Simulation summary

| compound | symmetry | case | theory | remark | result |
|---|---|---|---|---|---|
| KPt2Se3 | R-3m | - | HSE06 | - | theoretical band gap 1.72 eV |
| ordered Cs0.25K0.25Rb0.5MgP | I4mm, No. 107 | - | HSE06 | - | theoretical E_g (direct) 2.355 eV |
| Ag3 Pt1 | Pm-3m, No. 221 | -1% isotropic strain within the (111) plane | EAM (force field) | without LO-TO splitting | top zone-centre optical mode 202 cm⁻¹ |
| ordered CsMgP0.5As0.5 | P4mm, No. 99 | - | DD-PBE0 | - | theoretical band gap 2.05 eV |
| HfZrNbTe6 | P3m1 | +1.6% biaxial strain in the (0001) plane, other dimensions held | HSE06 | - | N(E) within ~0.2 eV of E_F 0.343 states/eV per atom |
| IrCuSn4 | P4/mmm | - | r2SCAN | doubtful | Drude ħω_p (c-axis component) 5.829 eV |
| Ag1 Ca2 Y1 | P4mm, No. 99 | - | mBEEF | - | mean atomic volume 33.3 Å³ per atom |
| Cs1 F6 Ge1 Li1 | P312, No. 149 | +3% (0001) biaxial strain, out-of-plane dimension fixed | optB88-vdW | - | strain energy 6.348 meV per atom; direction-averaged in-plane stress σ_ip (positive for tension) 1.855 GPa |
| BeCu2SnSe4 | I-4 | - | r²SCAN+SOC | - | harmonic average of the effective mass of holes over crystal directions 0.215 m₀ |
| ordered Ga0.25Al0.75As | Pm, No. 6 | - | PBEsol | - | transverse elastic wave velocity in the polycrystal 3.087 km s⁻¹; elastic Debye temperature θ_D 360.3 K |
| CsBeBrCl2 | Cc | - | HSE06+BSE | - | binding energy of the lowest Q = 0 exciton 0.864 eV; excitation energy of the lowest-lying bright excitonic state 5.601 eV; refractive index at λ = 589 nm from the Bethe–Salpeter equation 1.774 |
| Hf2TaNbGe2 | Immm | +3% shear strain between [001] and [010] | r2SCAN | - | lowest zone-center optical phonon frequency (negative if imaginary) 91.87 cm⁻¹ |
| ordered ZnSe0.5Te0.5 | R3m, No. 160 | +3% isotropic strain within the (0001) plane | SevenNet-0 (machine-learned potential) | - | strain energy 12.07 meV per atom; direction-averaged in-plane stress σ_ip (positive for tension) 2.368 GPa |
| Cu2 Rh1 Ti1 | I4/mmm, No. 139 | - | PET-OMAD-S (machine-learned potential) | - | single-crystal elastic constant C44 104.6 GPa; Poisson's ratio (Voigt–Reuss–Hill average) 0.317; longitudinal wave speed c_L in a polycrystal 5.504 km s⁻¹; transverse elastic wave velocity in the polycrystal 2.849 km s⁻¹; elastic Debye temperature θ_D 406.1 K |
| Cu1 Rb1 S1 | I4/mmm, No. 139 | I-4m2 before relaxation | r2SCAN | - | relative energy vs. the I4/mmm polymorph 0.00 meV per atom |
| Ag1 In1 S1 Te1 | I212121, No. 24 | - | HSE06 | - | mean atomic volume 29.2 Å³ per atom |
| zincblende cobalt mononitride | - | at p = 12 GPa | MN12-L | - | N(E) within ~0.2 eV of E_F 0.730 states/eV per atom; mean magnitude of the group velocity on the Fermi surface 4.761 10⁵ m/s |
| F1 Rb1 S2 Sn1 | P21/m, No. 11 | - | r2SCAN | - | mean atomic volume 24.6 Å³ per atom |
| N1 Sc1 Zr1 | P3m1, No. 156 | - | RPA@r²SCAN | doubtful: it includes the strain energy of another functional's geometry | heat of formation -1.26 eV atom⁻¹ |
| Hg1 Mg5 S4 Te2 | R3, No. 146 | - | HSE06 | - | lowest zone-center optical phonon frequency (negative if imaginary) 42.51 cm⁻¹ |
| F6 In2 Ti1 | C2/m, No. 12 | shear strain of +4.5% between the [001] and [010] directions | PBEsol | - | total (electronic + ionic) dielectric constant 28.1 |
| In1 Sb1 Se2 Te1 | Cm, No. 8 | in the unit cell of SbGaSe2Te | rVV10 | - | lowest zone-center optical phonon frequency (negative if imaginary) 33.68 cm⁻¹ |
| Ag1 Sc1 Zn2 | F-43m, No. 216 | - | PBEsol+SOC | - | mean atomic volume 16.2 Å³ per atom |
| Hg2 Pb1 S4 Zn1 | Pmm2, No. 25 | - | PET-MAD-S 1.6+D3(BJ) (machine-learned potential) | doubtful: it relaxed to a cell whose proportions differ from the given one's by over 8% | mean atomic volume 24.9 Å³ per atom |